| compound | symmetry | case | theory | remark | result |
|---|---|---|---|---|---|
| HfC | Fm$\bar{3}$m | nickel diffusing by the vacancy mechanism, substitutional on the Hf site, paired with a Hf vacancy, chemical potentials limited by the elemental phases or spontaneous vacancy formation, competing compounds neglected | RPBE on r2SCAN geometries | the same calculation in r2SCAN missed its lab check; a lower path may be missing; diffusion in real samples may be far faster | E$_{a}$ for diffusion, equilibrium c$_{v}$, Hf-rich 9.64 eV; E$_{a}$ for diffusion, equilibrium c$_{v}$, C-rich 8.52 eV |
| α-quartz GeO$_{2}$ | P3$_{1}$21 | yttrium-aluminum pair (Y$_\text{Ge}$–Al$_\text{Ge}$), charge 0, atom: O with 1 O at 1.50 Å, 1 Al at 1.87 Å and 1 Y at 2.26 Å, bonded to the defect's own O | DFT (r2SCAN) | - | QTAIM atomic charge of O in the ground state -0.81 e; change in O Bader charge relative to the perfect crystal 0.45 e |
| hydrogen interstitial near the heterointerface of an amorphous Y$_{2}$O$_{3}$ film on amorphous SiO$_{2}$ | - | distance to interface 1 = 3.8 Å, in a-Y$_{2}$O$_{3}$, CN(O) = 1 at q = +2, CN(Y) = 3 at q = -1 | hybrid DFT (HSE06) | one site in one model | total spin moment in charge state +1 0.00 Bohr magnetons; shortest bond distance from the H atom, to a neighbouring O, charge state +1 1.002 angstrom; intrinsic atomic orbital (IAO) partial charge of H in charge state +1 0.34 e |
| the reaction Si2H6* → 2 SiH3* on Ni/Si-terminated NiSi(111) precovered with 6.9 Cl per nm² | - | 1.16 nm² cell | RPBE//rev-vdW-DF2 | the surface itself rearranges; the layer rearranges into a higher form than its reference, and a lower one may exist; only an estimate, as no saddle converged; it binds differently on the clean surface | ΔΔE_TS (covered − clean, each vs. gas phase) 1.23 eV |
| ZrSiO$_{4}$ | I4$_{1}$/amd | vacancy-lanthanum pair (V$_\text{O}$–La$_\text{Zr}$), charge 0, spin 1/2, about Cs symmetry, nucleus: La with 7 O at 2.31 to 2.45 Å, part of the defect, 3.62 Å from the atom with the most spin | PBEsol on HSE06 geometries | this charge is never the stable one | Voronoi atomic spin population ρ 0.078 electrons |
| amorphous In-Ga-Zn-O (In:Ga:Zn = 3:2:1) | - | Zn atom (bonded to 5 O; 2.94 Å from the defect) at an O vacancy (charge 0; the missing O was bonded to 2 In, 1 Ga and 1 Zn; nearest metals Ga at 1.5 Å, In at 2.1 Å, In at 2.6 Å, Zn at 2.9 Å and Zn at 3.0 Å) | DFT (r2SCAN) | not checked against measurements; a learned potential made the glass; with the core hole its sign may differ | Zn 1s binding energy shift without final-state effects, relative to the Zn average in the defect-free film -0.17 eV; defect-induced initial-state shift in the Zn 1s binding energy of the same atom -0.18 eV |
| gaseous C2F3Br | - | name: bromotrifluoroethylene | G0W0@ωB97X-D3(BJ)//ωB97X-D3(BJ) | - | binding energy of occupied level 7 counted down from the HOMO, degenerate levels counted once 17.3 eV; binding energy of occupied level 8 counted down from the HOMO, degenerate levels counted once 17.6 eV; binding energy of occupied level 9 counted down from the HOMO, degenerate levels counted once 18.9 eV; binding energy of occupied level 10 counted down from the HOMO, degenerate levels counted once 20.0 eV |
| Mo | Im$\bar{3}$m | ordered alloy with yttrium at a site fraction x = 1/16 on the molybdenum sublattice, neutral Mo$_{15}$Y supercell, space group Pm-3m, uniaxial tension along [100], transverse stresses relaxed | DFT (r2SCAN) | - | E$_{strain}$ at tensile strain ε = 15% 258.4 meV atom⁻¹; E$_{strain}$ at tensile strain ε = 17.5% 314.4 meV atom⁻¹ |